compound  space group  system  functional  remark  substitution energy [eV]
Cd$_2$Zn$_2$S$_3$Se  No. 42  Cl on the S site (ClS) (site 2 of 2), on 1 of 12 sublattice sites  PBEsol  -  0.93
Bi$_2$Pd intermetallic  No. 225  Mg on the Bi site (MgBi), on 1 of 16 sublattice sites  r²SCAN+SOC  doubtful: it includes the strain energy of another functional's geometry  -0.59
Pt$_9$In$_2$Bi intermetallic  No. 123  Sb on the Bi site (SbBi), on 1 of 4 sublattice sites  r²SCAN-L  doubtful: it includes the strain energy of another functional's geometry  -0.49
LaFI$_2$  -  Y on the La site (YLa) in a sheet, on 1 of 9 sublattice sites  r²SCAN+rVV10  -  0.67
Ca$_5$ZnO$_6$ (calcium zinc oxide)  No. 12  Bi on the Zn site (BiZn), on 1 of 4 sublattice sites  HSE06  -  3.74
1T-PtSe$_2$  -  Ga on the Pt site (GaPt), on 1 of 9 sublattice sites  PET-OMAD-S (machine-learned potential)  doubtful: it includes the strain energy of another functional's geometry  0.11
BaCaCuAl intermetallic  No. 160  Zn on the Al site (ZnAl), on 1 of 7 sublattice sites  PET-OMat-S (machine-learned potential)  -  -0.07
Al$_2$O$_3$ (aluminum oxide)  No. 6  F on the O site (FO) (site 8 of 9), on 1 of 18 sublattice sites  r2SCAN  -  2.95
Ac3O4I  P4/mmm  Se substituting for I, 1 in 4  PBEsol  -  2.15
Sc$_3$Pd$_2$ intermetallic  No. 148  Lu on the Sc site (LuSc) (10-fold site), on 1 of 18 sublattice sites  r²SCAN-L  doubtful: it includes the strain energy of another functional's geometry  0.00
CdI2-type NiO$_2$  -  Cu on the Ni site (CuNi), on 1 of 9 sublattice sites  r²SCAN+rVV10  -  2.29
Ti2NbMoSe8  P1  Sb substituting for Se (site 1 of 4), 1 in 32  HSE06+D3(BJ)  doubtful: it includes the strain energy of another functional's geometry  2.59
InGa$_3$N$_2$As$_2$  No. 6  Sn on the As site (SnAs) (next to 3 Ga and 1 In), on 1 of 8 sublattice sites  r2SCAN  -  2.13
LiInSe$_2$ (lithium indium selenide)  No. 141  Sb on the Se site (SbSe), on 1 of 16 sublattice sites  WC  doubtful: it includes the strain energy of another functional's geometry  2.12
ZnC$_2$O$_4$  No. 14  Hg on the Zn site (HgZn), on 1 of 6 sublattice sites  PET-OMat-S (machine-learned potential)  doubtful: it includes the strain energy of another functional's geometry  2.61
Mg2SiO4  Fd-3m  Rh substituting for Mg, 1 in 8  PET-OMat-S+D3(BJ) (machine-learned potential)  -  5.88
Be$_4$FeSi (beryllium iron silicide)  No. 216  Re on the Fe site (ReFe), on 1 of 8 sublattice sites  LDA  -  1.03
Y$_8$As$_4$P$_3$S  No. 166  Se on the P site (SeP), on 1 of 6 sublattice sites  MACE-MPA-0 (machine-learned potential)  -  -0.67
Y$_3$Zn$_9$Al$_2$ intermetallic  No. 12  Pb on the Al site (PbAl), on 1 of 4 sublattice sites  PET-OMAD-S (machine-learned potential)  -  0.70
Au$_8$AgZn$_5$ intermetallic  No. 82  Mg on the Zn site (MgZn) (site 1 of 2), on 1 of 10 sublattice sites  PET-OMat-S (machine-learned potential)  -  -0.60
A15 Mo$_3$Sn  -  W on the Sn site (WSn), on 1 of 8 sublattice sites  MACE-MPA-0 (machine-learned potential)  -  0.39
ordered TiIn$_{0.5}$Ga$_{0.5}$  No. 123  W on the Ti site (WTi), on 1 of 16 sublattice sites  HSE06  doubtful: it includes the strain energy of another functional's geometry  1.46
TaMo intermetallic  No. 139  Nb on the Ta site (NbTa) (8-fold site), on 1 of 16 sublattice sites  HSE06  -  0.10
Co$_2$Al$_5$ intermetallic  No. 194  W on the Co site (WCo) (12-fold site), on 1 of 8 sublattice sites  PBEsol  -  2.15